PBEsol run on ordered AlAs₀.₆Sb₀.₄ in #160, (112̄0) surface plane, film thickness 4.1 Å finished: CBM depth below vacuum = 3.8 eV
PBEsol run on Sr2Au2Bi, (110) film, about 14 Å thick (on the ordered crystal's own axes) finished: near-Fermi-level density of states (DOS, window half-width ≈ 0.2 eV) = 0.318 states/eV per atom
HISS+SOC run on ordered MgS₀.₅Te₀.₅ in #160, (112̄0) surface plane, film thickness 6.4 Å finished: CBM depth below vacuum = 2.8 eV
r2SCAN run on Co8Al in I4/mmm finished: volume per atom = 11 Å^3/atom
PBEsol run on Ba-Sr-Pd compound Ba₂SrPd in #71, (0 1 0) surface plane, film thickness 9.1 Å finished: surface energy σ = 0.4 J/m^2
HSE06 run on Li₂CaAg₂P₂ (lithium calcium silver phosphide) in #166, (101̄1) surface plane, film thickness 3.6 Å finished: CBM depth below vacuum = 2.7 eV
rev-vdW-DF2 run on TaCr2 in Fd-3m, Au substituting for Ta, 1 in 8 finished: near-Fermi-level density of states (DOS, window half-width ≈ 0.4 eV) = 0.978 states/eV per atom
r2SCAN run on tin disulfide (SnS₂) in #122, (1 1 0) surface plane, film thickness 6.1 Å finished: CBM depth below vacuum = 5.3 eV; vs lab value: SnS2 (P-3m1): electron affinity 4.16 eV (single crystal, 300 K, slight surface contamination, possible band bending, XPS and IPES)